First-principles data

Within PET-OMAD-S (machine-learned potential), Al substituting for Si (site 1 of 4) in ZrTi2PtSi4 in Pm (1 in 16) is found to have a substitutional energy of 0.1 eV. Within r2SCAN, Hg on the Ga site in K₂NaGaAs₂ in No. 15 (1 in 4) is found to have a substitutional energy of 1.6 eV. Within vdW-DF-cx, Ga on the Sn site in ordered Sn₀.₁₂₅Si₀.₃₇₅Ge₀.₅ in No. 215 (1 in 4) (remark: doubtful: it includes the strain energy of another functional's geometry) is found to have a substitutional energy of -0.2 eV. Within PBE+D3(BJ), Br on the I site in antimony sulphoiodide in No. 62 (1 in 8) is found to have a substitutional energy of -0.2 eV. Cu on the Pt site (next to 5 In and 3 Mg) in MgPt₂In₃ in No. 160 (1 in 8) was studied in PBE (remark: doubtful), where its substitutional energy equals 1.6 eV. Within AM05, Sc on the La site in LaYAl₂O₆ in No. 44 (1 in 4) (remark: doubtful: it includes the strain energy of another functional's geometry) is found to have a substitutional energy of 1.2 eV. Within PBE, Hf on the Mn site in manganese diboride in No. 191 (1 in 8) (remark: doubtful: it includes the strain energy of another functional's geometry) is found to have a substitutional energy of -0.8 eV. Se on the N site in rock-salt hafnium(III) nitride (1 in 16) was studied in PBEsol, where its substitutional energy equals 5.2 eV. Sn on the Al site in wurtzite aluminum monophosphide in No. 186 (1 in 18) was studied in RPBE+D3 (remark: doubtful: it includes the strain energy of another functional's geometry), where its substitutional energy equals 2.0 eV. Within PBEsol, Fe on the Ga site in Ga₂AlAs₃ in No. 44 (1 in 10) is found to have a substitutional energy of 2.0 eV. Cl on the Te site in ThGeTe in No. 139 (1 in 10) was studied in PET-MAD-S 1.6 (machine-learned potential), where its substitutional energy equals -0.6 eV. Within LDA, Al on the Zn site (site 2 of 4) in ordered Mg₀.₃₇₅Zn₀.₆₂₅O in No. 8 (1 in 10) (remark: doubtful: it includes the strain energy of another functional's geometry) is found to have a substitutional energy of -2.4 eV. Al on the Zn site (site 4 of 6) in Zn₆S₅Se in No. 156 (1 in 18) was studied in PBE+D3(BJ), where its substitutional energy equals 1.0 eV. Within PBE, Al on the Si site (site 1 of 2) in ordered Ba₀.₅Sr₀.₅Si₂ in No. 10 (1 in 16) (remark: doubtful: it includes the strain energy of another functional's geometry) is found to have a substitutional energy of 0.1 eV. Within MACE-MPA-0 (machine-learned potential), S substituting for Br in Sr2BN2Br in R-3m (1 in 4) is found to have a substitutional energy of 0.9 eV. Br on the Se site (site 2 of 3) in ordered GaSe₀.₇₅S₀.₂₅ in No. 156 (1 in 12) was studied in PET-OMat-S (machine-learned potential) (remark: doubtful: it includes the strain energy of another functional's geometry), where its substitutional energy equals 0.5 eV. Within PBEsol, Co on the Cu site in CuAu-type copper indium disulfide (1 in 8) is found to have a substitutional energy of 1.0 eV. W on the Mo site (site 1 of 3) in TiMoN₂ in No. 174 (1 in 9) was studied in SCAN (remark: doubtful: it includes the strain energy of another functional's geometry), where its substitutional energy equals 0.3 eV. Zr on the Hf site in C15 HfW₂ in No. 227 (1 in 8) was studied in r2SCAN, where its substitutional energy equals 0.1 eV. C on the Ge site in GeSi₅ in No. 2 (1 in 4) was studied in PET-OMat-S (machine-learned potential), where its substitutional energy equals 1.6 eV. Sr on the K site in rhombohedral potassium metaniobate in No. 160 (1 in 7) was studied in PBEsol (remark: doubtful), where its substitutional energy equals -2.5 eV. Bi on the Sn site in SnMoS₄ in No. 187 (1 in 4) was studied in PBE+D3(BJ), where its substitutional energy equals 1.4 eV. Within PBEsol, In on the Si site in 3C-carborundum (1 in 16) is found to have a substitutional energy of 4.3 eV. Se on the As site in SrCu₄As₂ in No. 166 (1 in 8) was studied in r2SCAN+D3(BJ), where its substitutional energy equals -0.1 eV. In substituting for Mo in Nb2MoCN2 in P-6m2 (1 in 4) was studied in PBE, where its substitutional energy equals 3.8 eV. Cu substituting for Ir in IrCo3Si4 in R3 (1 in 4) was studied in r2SCAN, where its substitutional energy equals 1.6 eV. Within PBE, S on the C site in Hf₂ZrCN₂ in No. 156 (1 in 4) (remark: doubtful: it includes the strain energy of another functional's geometry) is found to have a substitutional energy of 0.9 eV. Within r2SCAN+SOC, Al on the Si site (6-fold site) in NbReSi in No. 157 (1 in 9) (remark: doubtful: it includes the strain energy of another functional's geometry) is found to have a substitutional energy of 0.7 eV. As substituting for Si in SiGe in R-3m (1 in 14) was studied in PBE+D3(BJ) (remark: doubtful: it includes the strain energy of another functional's geometry), where its substitutional energy equals 0.6 eV. Within PET-OMat-S (machine-learned potential), Ta on the Zr site (site 1 of 2) in Zr₄WC₅ in No. 166 (1 in 16) is found to have a substitutional energy of 0.5 eV. Within PBE+D3(BJ), Bi on the Mo site (site 3 of 4) in ordered MoS₁.₇₅Se₀.₂₅ in No. 6 (1 in 8) is found to have a substitutional energy of 6.1 eV. Within MACE-MPA-0 (machine-learned potential), Mn substituting for Fe (12-fold site) in Fe2As in P4/nmm (1 in 16) is found to have a substitutional energy of -0.2 eV.